DFT results

Within rev-vdW-DF2, the band of the antisymmetric C-H stretch of CH3 bonded to C (2 modes per cell) at the reacting site after the step O-H* + SiMe3(OEt) → O-SiMe2(OEt)* + CH4 on SiO<sub>2</sub>(101) (α-cristobalite, 4.9 single silanols/nm²) (A<sub>cell</sub> = 1.6 nm²) (remark: the product may have lower forms) is found to have an avg. bond length (stretching bonds) of 1.101 Å.